Crystal, Symmetry, Case, Method, Remark, Result
Pt₄Ni₂Ge₃, Amm2, "+1% [001] uniaxial strain, lateral dimensions fixed", DFT (PBEsol), -, mean nearest-neighbour distance 2.455 Å; d_min(Ge–first shell) 2.380 Å
Rb₅AuSb₂, R-3m, constrained to the K₅AuSb₂ lattice, DFT (PBE), -, mean nearest-neighbour distance 3.253 Å; average first-shell bond length around the Rb site 3.870 Å
TiO₂, Fm-3m, constrained to the ZrO₂ lattice, DFT (PBE), -, mean nearest-neighbour distance 2.215 Å; ⟨d⟩ from the Ti site to its 8 NNs 2.215 Å
HfSnSi₂O₈, Pm, constrained to the SnGeSi₂O₈ lattice, DFT (PBEsol), -, mean nearest-neighbour distance 1.826 Å; ⟨d⟩ from the Hf site to its 6 NNs 2.000 Å
α-Si3N4, P31c, "-3% uniaxial strain along [1-100], other dimensions held", DFT (PBEsol), -, mean nearest-neighbour distance 1.716 Å; d_min(Si–first shell) 1.708 Å; largest Si–ligand distance in the first coordination shell 1.741 Å
IrNi₃Ge₂Si₂, Pm, "(001) biaxial strain, ε∥ = +3%, ε⊥ = 0", DFT (PBEsol), -, mean nearest-neighbour distance 2.363 Å; d_min(Ge–first shell) 2.394 Å; largest Ge–ligand distance in the first coordination shell 2.879 Å
SrCaNb2O6, Fm-3m, on the lattice of SrCaTi2O6, DFT (r2SCAN), -, mean nearest-neighbour distance 2.101 Å; ⟨d⟩ from the Nb site to its 6 NNs 1.940 Å
IrCo₂Ni, P-6m2, constrained to the FeCo₂Ni lattice, DFT (PBEsol), -, mean nearest-neighbour distance 2.410 Å; ⟨d⟩ from the Ir site to its 12 NNs 2.498 Å
MoC, P6₃/mmc, constrained to the MoN lattice, DFT (PBEsol), -, mean nearest-neighbour distance 2.160 Å; ⟨d⟩ from the C site to its 6 NNs 2.160 Å
Mo₄SSe₇, P3m1, "(0001) biaxial strain, ε∥ = +1.6%, ε⊥ = 0", PBE+D3(BJ), -, mean nearest-neighbour distance 2.519 Å; d_min(Se–first shell) 2.535 Å; largest Se–ligand distance in the first coordination shell 2.544 Å
La₂PdCuSb₄, P-4m2, "(001) biaxial strain, ε∥ = +3%, ε⊥ = 0", DFT (PBEsol), -, mean nearest-neighbour distance 2.979 Å; d_min(Cu–first shell) 2.687 Å; largest Cu–ligand distance in the first coordination shell 2.687 Å
CdZnNI, R3m, constrained to the MgZnNI lattice, DFT (r2SCAN), -, mean nearest-neighbour distance 2.415 Å; ⟨d⟩ from the Cd site to its 3 NNs 2.411 Å
2H-AlP, -, constrained to the GaP lattice, DFT (PBEsol), -, mean nearest-neighbour distance 2.351 Å; ⟨d⟩ from the Al site to its 4 NNs 2.354 Å
Cu₂CdWO₄, I4mm, at 16 GPa, DFT (PBEsol), doubtful, mean nearest-neighbour distance 1.981 Å
PtMnO₂, P4/mmm, constrained to the PdMnO₂ lattice, DFT (PBE), -, mean nearest-neighbour distance 2.223 Å; ⟨d⟩ from the Pt site to its 6 NNs 2.244 Å
rhombohedral Al₄C₃, R-3m, "(0001) biaxial strain, ε∥ = +3%, ε⊥ = 0", DFT (PBE), -, mean nearest-neighbour distance 2.004 Å; d_min(C–first shell) 1.938 Å; largest C–ligand distance in the first coordination shell 2.232 Å
BaPbHf₂O₆, P4/mmm, +4.5% [110]/[001] shear strain, DFT (PBEsol), -, mean nearest-neighbour distance 2.221 Å; d_min(Hf–first shell) 2.046 Å; largest Hf–ligand distance in the first coordination shell 2.080 Å
TiPtS₂Se₂, P3m1, constrained to the SnPtS₂Se₂ lattice, rev-vdW-DF2, -, mean nearest-neighbour distance 2.496 Å; ⟨d⟩ from the Ti site to its 6 NNs 2.551 Å
Sn3ZrS4Se4, P-3m1, on the lattice of Sn3GeS4Se4, r2SCAN+D3(BJ), -, mean nearest-neighbour distance 2.614 Å; ⟨d⟩ from the Zr site to its 6 NNs 2.565 Å
Ge₄S₄Te₃Se, -, 2D form, DFT-LDA, -, mean nearest-neighbour distance 2.505 Å; thickness between the outermost atoms 3.274 Å; lattice parameter a 6.980 Å; average first-shell bond length around the Ge site 2.531 Å
MnAl, Pm-3m, constrained to the MnPt lattice, DFT (PBEsol), -, mean nearest-neighbour distance 2.669 Å; ⟨d⟩ from the Al site to its 8 NNs 2.669 Å
1T-HfS₂, -, "(0001) biaxial strain, ε∥ = -3.6%, ε⊥ = 0", PBE+D3(BJ), -, mean nearest-neighbour distance 2.507 Å; d_min(Hf–first shell) 2.507 Å; largest Hf–ligand distance in the first coordination shell 2.507 Å
Ga, Cmce, "-3.6% biaxial strain in the (001) plane, other dimensions held", DFT (PBEsol), -, mean nearest-neighbour distance 2.424 Å; d_min(Ga–first shell) 2.424 Å; largest Ga–ligand distance in the first coordination shell 2.686 Å
Al2BN3, -, "sheet, -1% biaxial strain in its plane", DFT (PBEsol), -, mean nearest-neighbour distance 1.562 Å; thickness between the outermost atoms 0.000 Å; d_min(B–first shell) 1.453 Å; largest B–ligand distance in the first coordination shell 1.453 Å
InGaN₂, P3m1, "(0001) biaxial strain, ε∥ = +2%, ε⊥ = 0", DFT (PBE), -, mean nearest-neighbour distance 2.040 Å; d_min(N–first shell) 1.961 Å; largest N–ligand distance in the first coordination shell 2.218 Å
Al₅NP₄, Imm2, "+1.6% [010] uniaxial strain, lateral dimensions fixed", DFT (PBE), -, mean nearest-neighbour distance 2.206 Å; d_min(N–first shell) 1.944 Å; largest N–ligand distance in the first coordination shell 2.123 Å
MgIn₂SiO₆, P-6m2, constrained to the CdIn₂SiO₆ lattice, PBE+D3(BJ), -, mean nearest-neighbour distance 1.955 Å; ⟨d⟩ from the Mg site to its 3 NNs 2.005 Å
SrRu₂ZrO₆, R32, constrained to the SrFe₂ZrO₆ lattice, DFT (PBEsol), -, mean nearest-neighbour distance 1.990 Å; ⟨d⟩ from the Ru site to its 6 NNs 1.962 Å
PrMn3C2, P6/mmm, on the lattice of PrRu3C2, DFT (PBE), -, mean nearest-neighbour distance 2.271 Å; ⟨d⟩ from the Mn site to its 4 NNs 2.149 Å
Cd2GaIn3O8, R-3m, on the lattice of Zn2GaIn3O8, DFT (r2SCAN), -, mean nearest-neighbour distance 2.044 Å; ⟨d⟩ from the Cd site to its 4 NNs 2.117 Å
Li₂TiMoO₄, P-6m2, constrained to the Li₂HfMoO₄ lattice, DFT (PBEsol), -, mean nearest-neighbour distance 2.060 Å; ⟨d⟩ from the Ti site to its 6 NNs 2.096 Å
Nb₂V₂GeSi, P4mm, constrained to the Hf₂V₂GeSi lattice, DFT (PBEsol), -, mean nearest-neighbour distance 2.609 Å; average first-shell bond length around the Nb site 2.908 Å